DFT results

Si(100)-(2×1), with one H on each dimer atom, then modified (added HCl: 1.7 per nm²), recoil ejection of Cl from the surface, kick along the outward normal to the Cl atom, which has 1 Cl-Si bond to the surface and is outermost, 1.18 nm² cell at 0 K / r²SCAN (remark: this method missed its lab check on differences between elements' cohesive energies) / vertical dissociation energy for removing a neutral chlorine atom at fixed geometry: 4.10 eV
H-covered Si$_{0.5}$Ge$_{0.5}$(100)(2×1) (two H per dimer, one on each atom), recoil ejection of GeH from the surface, kick 25° from the outward normal at a random open azimuth to the group GeH as a whole, which has 2 Ge-Ge and 1 Ge-Si bonds to the surface and whose Ge lies 1.45 Å below the highest atom, 1.22 nm² cell at 0 K / r2SCAN+rVV10 on r2SCAN geometries (remark: not checked against measurements) / energy to remove a neutral GeH fragment to infinity without any relaxation: 6.19 eV